Task: estimate the rev-vdW-DF2 result for intermetallic Ti₂NbAl₉ (Fmmm, No. 69).
Answer: density of states within about 0.4 eV of the Fermi level 0.363 states/eV per atom

Task: estimate the PBEsol+U result for potassium samarium selenide (KSmSe₂) (R3̄m, No. 166) (under 1 GPa).
Answer: density of states within about 0.2 eV of the Fermi level 1.172 states/eV per atom, mean Fermi velocity 1.393 10⁵ m/s, spin polarisation near the Fermi level 68.64 % and largest spin moment on one atom 5.320 μB

Q: What does MACE-MPA-0 (machine-learned potential) give for copper mercury indium telluride (CuHg₂InTe₄) (Cm, No. 8)?
A: The lowest optical phonon at the zone centre (negative if imaginary) is 23.17 cm⁻¹.

Q: What does r2SCAN meta-GGA give for magnesium zirconium nitride (MgZr₃N₄) (I4/mmm, No. 139)?
A: The density of states within about 0.2 eV of the Fermi level is 0.215 states/eV per atom.

Task: estimate the r2SCAN meta-GGA result for Bi₂Se₂Te (Immm, No. 71).
Answer: formation energy -0.29 eV per atom
When Bi2Se2Te (R-3m) is measured, the formation enthalpy is -128 kJ/mol.

Task: estimate the DFT-LDA result for CuAl3As2Te2 (P-4m2).
Answer: calculated smallest direct gap 0.757 eV

Q: What does GGA-PBEsol give for lutetium carbide (Lu₃C) (Immm, No. 71)?
A: The lowest optical phonon at the zone centre (negative if imaginary) is 84.00 cm⁻¹.

Task: estimate the GGA-PBEsol result for intermetallic HfTi₂V₆Mn₃ (Immm, No. 71) (-1.2% biaxial strain parallel to (001)).
Answer: density of states within about 0.4 eV of the Fermi level 1.031 states/eV per atom, energy relative to the unstrained cell 4.190 meV/atom and mean in-plane stress, positive in tension -4.217 GPa